A C atom (bonded to 3 H and Si; one of 3 alike) of intact adsorbed SiMe3Cl on bare 4H-SiC(11-20) (coverage 0.93 per nm²) was studied in PBEsol ΔSCF on r2SCAN+rVV10 geometries (remark: not checked against measurements; at best metastable, as a reacted form is lower), where its C 1s CLS (ref.: C bonded to 3 H and 1 Si in gas-phase TMSCl) equals -0.03 eV.